Calculated properties

ωB97M-V//ωB97X-D3(BJ) gives electron-impact ion-pair formation from gas-phase CHF2CHF giving C2HF3⁺ and H⁻ (parent molecule: 1,2,2-trifluoroethyl radical) (remark: not checked against measurements) a thermochemical threshold energy at 0 K of 10.88 eV.
r2SCAN+rVV10 gives rearranged clean β-Si3N4(0001) following N → 3 F substitution at 2.0 sites/nm² (1.50 nm² cell) (remark: a rebuilt layer, which a real surface needn't reach; from a provisional projection) a mean F-Si ICOHP (added F bonded to 1 Si) of -9.04 eV and a mean F-Si bond order ICOBI (added F bonded to 1 Si) of 0.69.
r2SCAN+rVV10 gives H2 adsorbed on amorphous WO3 with 4.1 OH per nm² (a model of tungsten's native oxide), carrying the product of O-H* + Ru(EtCp)2 → O-Ru(EtCp)* + EtCpH (1.46 nm² cell) (remark: one patch of a glass that a learned potential made) a shortest distance from the molecule's H to the surface's Ru of 1.75 Å, an elongation of the molecule's most stretched H-H bond on adsorption of 15 % and a net Bader charge of the adsorbed molecule of -0.02 e.
rev-vdW-DF2 gives the reaction cyclo[CCHCHCHCH]* → cyclo[CCCHCHCH]* + H* on Si-terminated CoSi2(111) a C-H distance in the transition state (breaking bond) of 1.66 Å, a magnitude of the transition state's imaginary frequency (rigid slab) of 754 cm-1, a net Bader charge on the adsorbate in the transition state of -1.52 e and a zero-point correction to the forward barrier of -0.16 eV.